DFT results

HSE06+D3(BJ) run on interstitial H near the interface of amorphous HfO2 on monolayer MoS2, 4.3 Å into the amorphous HfO2 from interface 1, bonded to 1 Hf + 1 O at charge +1, bonded to 2 Hf at charge -1 (remark: one site in one model; one charge is only metastable; this method missed its lab check) finished: trap level E_t(+1/0) measured from E_V of the MoS₂ monolayer = 4.81 eV, transition level below conduction band of monolayer MoS2 (+1/0) = -2.69 eV, trap energy E_T − E_V for the +1/0 transition, with respect to the a-HfO₂ valence band = 5.66 eV, (+1/0) charge transition level below the CBM of amorphous HfO₂ = -0.11 eV